Simulation summary

Formula & Symmetry & Method & Result \\
\hline
Ca2IrCu3Ge4 & P-4m2 & r²SCAN & reflectivity at 450 nm 39 %; reflectivity at 550 nm 58 %; reflectivity at 633 nm 70 %; reflectivity at 650 nm 71 % \\
rhombohedral Mg$_{4}$AgAu$_{3}$ & R$\bar{3}$m & r²SCAN & D(E$_{F}$) with spin-orbit interaction 0.28 per eV per atom \\
HoMoNa$_{2}$O$_{8}$P & Ibca, orthorhombic & r²SCAN & splitting of the top two valence bands 0.00 eV \\
Mg2Pd3Au4 & C2/m & HSE06 & calculated electronic band gap 0.00 eV \\
C7H5NO5Pb & P21/c & r2SCAN+rVV10 & calculated E$_{g}$^dir 2.84 eV; calculated E$_{g}$ (with SOC) 2.70 eV \\
La2Ir5AlB2 & P4/mbm & r²SCAN & real part of the relative permittivity at 633 nm 7.0; Im(ε) at 633 nm 18 \\
orthorhombic Hf$_{3}$Pd$_{2}$N & Cmmm & r²SCAN & real part of the relative permittivity at 633 nm 0.42; Im(ε) at 633 nm 24 \\
tetragonal ZnRuTaO$_{6}$ & P4$_{2}$nm & r²SCAN & conduction-band effective mass 1.90 m_e \\